{"compound": "fluorinated MgO(111) surface (13.1 bridging F/nm²) after substitution of 3.3 O/nm² with 2 F per O", "system": "surface unit cell of 0.92 nm²", "method": "r2SCAN+rVV10", "remark": "a rebuilt layer, which a real surface needn't reach", "mean Bader charge (added F bonded to 4 Mg, with at least one of those over 0.6 Å above it) [e]": -0.93, "mean F-Mg bond length (added F bonded to 4 Mg, with at least one of those over 0.6 Å above it) [Å]": 2.075}
{"compound": "restructured a-Ta₂O₅ with OH groups after adsorption of 0.8 HF molecules per nm²", "system": "surface unit cell of 1.27 nm²", "method": "r2SCAN+rVV10", "remark": "one patch of a glass that a learned potential made", "mean Bader charge (added F bonded to 1 Ta) [e]": -0.71, "mean F-Ta bond length (added F bonded to 1 Ta) [Å]": 1.915}
{"compound": "rearranged fluorinated wurtzite ZnO(10-10) with surface F, after HF adsorption to a coverage of 1.5 nm⁻²", "system": "surface unit cell of 1.34 nm²", "method": "r2SCAN+rVV10", "remark": "a rebuilt layer, which a real surface needn't reach", "mean Bader charge (added H bonded to 1 O) [e]": 0.61, "mean H-O bond length (added H bonded to 1 O) [Å]": 0.969}
{"compound": "TiN(111), with a full layer of O in the places of the next N, after adsorbing 19.4 F per nm²", "system": "0.93 nm² cell", "method": "r2SCAN+rVV10", "remark": "a rebuilt layer, which a real surface needn't reach", "mean Bader charge (added F bonded to 2 Ti) [e]": -0.69, "mean F-Ti bond length (added F bonded to 2 Ti) [Å]": 1.994}
{"compound": "reconstructed clean β-Si₃N₄(0001) surface after replacement of 2.0 N atoms per nm² with 3 F each", "system": "surface unit cell of 1.50 nm²", "method": "r2SCAN+rVV10", "remark": "a rebuilt layer, which a real surface needn't reach", "mean Bader charge (added F bonded to 1 Si) [e]": -0.86, "mean F-Si bond length (added F bonded to 1 Si) [Å]": 1.572}
{"compound": "pristine rutile SnO₂(110) after adsorption of 7.0 HCl/nm²", "system": "surface unit cell of 1.29 nm²", "method": "r2SCAN+rVV10", "remark": "a rebuilt layer, which a real surface needn't reach; sensitive to the slab's thickness", "mean Bader charge (added Cl bonded to 1 Sn) [e]": -0.59, "mean Cl-Sn bond length (added Cl bonded to 1 Sn) [Å]": 2.382}
{"compound": "reconstructed hydroxylated hexagonal La₂O₃(0001) with OH groups after adsorption of 1.7 HF/nm²", "system": "surface unit cell of 1.20 nm²", "method": "r2SCAN+rVV10", "remark": "a rebuilt layer, which a real surface needn't reach", "mean Bader charge (added F bonded to 4 La, with at least one of those over 0.6 Å above it) [e]": -0.83, "mean F-La bond length (added F bonded to 4 La, with at least one of those over 0.6 Å above it) [Å]": 2.566}
{"compound": "Pt(111) slab, initially bare, with O surface coverage of 1.2 atoms per square nanometre", "system": "surface unit cell of 0.80 nm²", "method": "r2SCAN+rVV10", "remark": "r2SCAN+rVV10's magnetism here may be an artefact", "mean Bader charge (added O bonded to 3 Pt, in an fcc hollow) [e]": -0.75, "mean O-Pt bond length (added O bonded to 3 Pt, in an fcc hollow) [Å]": 2.022}